| compound | symmetry | case | functional | remark | conduction band minimum below the vacuum level [eV] |
|---|---|---|---|---|---|
| ZnVO3(0 0 1) surface | P-1, No. 2 | 15.0 Å film | MS1 | - | 4.12 |
| AgInS2(1 0 0) surface | Pmn21, No. 31 | 8.2 Å film | DFT (r2SCAN) | - | 4.49 |
| Cs2VF4(1 0 0) surface | I4/mmm, No. 139 | 6.3 Å film | HSE03 | not the ground state | 0.99 |
| TiRhAs | - | (110)-oriented film, about 8 Å thick (on the ordered crystal's own axes) | hybrid DFT (HSE06) | - | 3.77 |
| CsAlH2(1 0 0) surface | Cmcm, No. 63 | 14.8 Å film | vdW-DF | - | 1.66 |
| Ga2Al2BAs5 | R3m | (11-20) surface, 7.8 Å film | HISS | - | 3.96 |
| MnCoO4 | C2/m, No. 12 | freestanding sheet, 3 layers | HSE06+D3(BJ) | doubtful: this k-mesh is coarse for a metal | 6.80 |
| Gd2Te3(0 0 1) surface | Pnma, No. 62 | 11.6 Å film | HISS | - | 4.20 |
| TlHClBr(0 1 0) surface | Cm, No. 8 | 15.0 Å film | DFT (r2SCAN) | - | 2.41 |
| B2NP(1 1 0) surface | Pmc21, No. 26 | 10.0 Å film | HLE17 | - | 4.90 |
| WSTe | - | Bi_Te in a sheet, 1 in 12 | DFT (r2SCAN) | doubtful | 4.71 |
| ordered InP0.5Sb0.5(0 1 0) surface | Cm, No. 8 | 10.9 Å film | DFT (r2SCAN) | - | 3.91 |